{"compound": "OH-terminated amorphous SiO2 (4.1 OH nm⁻²)", "system": "band of the umbrella of CH3 bonded to N (one mode per cell) at the reacting site after the step O-H* + (O)2Hf(NEtMe)2* → (O)3Hf(NEtMe)* + HNEtMe (earlier: Hf(NEtMe)4 binds at O-H and loses NEtMe as HNEtMe, then the grafted group loses NEtMe as HNEtMe to another O-H), supercell cross-section 1.5 nm²", "method": "rev-vdW-DF2", "remark": "not checked against measurements; one small patch, and a learned potential made the glass; the product may have lower forms", "IR intensity per cell with the field normal to the surface [km/mol]": 2.2}
{"compound": "β-Si3N4(0001) with 6.0 NH2/nm² and 6.0 NH/nm²", "system": "band of the rock of NH2 bonded to Si (the lower in wavenumber of 2 such; one mode per cell) at the reacting site after the step Ru(chd)(CO)3 → Ru(chd)(CO)2* + CO (chd = 1,3-cyclohexadiene), supercell cross-section 1.5 nm²", "method": "rev-vdW-DF2", "remark": "not checked against measurements; the product may have lower forms", "IR intensity per cell with the field normal to the surface [km/mol]": 1.1}
{"compound": "saturated AlN(10-10) with one Al–OH bond per topmost Al and one N–H bond per topmost N", "system": "band of the O-H stretch of weakly hydrogen-bonded OH bonded to Al (one mode per cell) at the reacting site after the step O-H* + Hf(NMe2)4 → O-Hf(NMe2)3* + HNMe2, supercell cross-section 0.9 nm²", "method": "r2SCAN+rVV10", "remark": "not checked against measurements; noisy force constants; the product may have lower forms", "IR intensity per cell with the field normal to the surface [km/mol]": 33}
{"compound": "otherwise H-covered Si(110)", "system": "band of the antisymmetric Ge-H stretch of GeH3 bonded to Ge (one mode per cell) at the reacting site after the step Ge2H6(g) → GeH3* + GeH3* (at two bonded surface atoms (bare Si and bare Ge)), 1.3 nm² cell", "method": "DFT (PBEsol)", "remark": "not checked against measurements; the product may have lower forms; rough, from few k-points", "sum of the two in-plane components of the infrared intensity per cell [km/mol]": 180}
{"compound": "Ru(0001), with a quarter layer of O in hcp hollows (2×2)", "system": "band of the antisymmetric Pt-C stretch of CH3 bonded to Pt (mixed with the skeletal bend at CH bonded to two C and Pt; 3 modes per cell) at the reacting site after the step Pt(MeCp)Me3 → C9H15Pt* + H* (Pt(MeCp)Me3 dissociates at a C-H bond of the ring's methyl), supercell cross-section 1.0 nm²", "method": "rev-vdW-DF2", "remark": "not checked against measurements; the product may have lower forms", "IR intensity per cell with the field normal to the surface [km/mol]": 0.5}
{"compound": "bare Mo(110)", "system": "band of the antisymmetric deformation of CH3 bonded to three Mo (mixed with the umbrella of CH3 bonded to three Mo; the lower in wavenumber of 2 such; one mode per cell) at the reacting site after the step OMe* → O* + CH3* (earlier: OMe is adsorbed alone), 1.1 nm² cell", "method": "DFT (PBEsol)", "remark": "not checked against measurements; the product may have lower forms", "IR intensity per cell with the field normal to the surface [km/mol]": 1.9}
{"compound": "saturated GaN(10-10) with one Ga–NH2 bond per topmost Ga and one N–H bond per topmost N", "system": "band of the Si-N stretch of NH bonded to Ga and Si (mixed with the skeletal bend at Si bonded to three C and N; one mode per cell) at the reacting site after the step N-H* + SiMe3(NMe2) → N-SiMe3* + HNMe2, supercell cross-section 1.0 nm²", "method": "DFT (PBEsol)", "remark": "not checked against measurements; another conformer than in r2SCAN+rVV10; the product may have lower forms", "IR intensity per cell with the field normal to the surface [km/mol]": 110}
{"compound": "OH-terminated amorphous InGaZnO4 (6.9 OH nm⁻²)", "system": "band of the O-H stretch of hydrogen-bonded OH bonded to Si (one mode per cell) at the reacting site after the step O-SiH2(NEt2)* + H2O → O-SiH2(OH)* + HNEt2 (earlier: SiH2(NEt2)2 binds at O-H and loses NEt2 as HNEt2), supercell cross-section 1.2 nm²", "method": "DFT (PBEsol)", "remark": "not checked against measurements; one small patch, and a learned potential made the glass; the product may have lower forms; rough, from few k-points", "sum of the two in-plane components of the infrared intensity per cell [km/mol]": 3000}
{"compound": "OH-terminated amorphous HfO2 (6.7 OH nm⁻²)", "system": "band of the bend of OH bonded to two Hf (the highest in wavenumber of 3 such; one mode per cell) at the reacting site before the step O-H* + SiMe3(NMe2) → O-SiMe3* + HNMe2, supercell cross-section 1.2 nm²", "method": "DFT (PBEsol)", "remark": "not checked against measurements; one small patch, and a learned potential made the glass", "IR intensity per cell with the field normal to the surface [km/mol]": 6.7}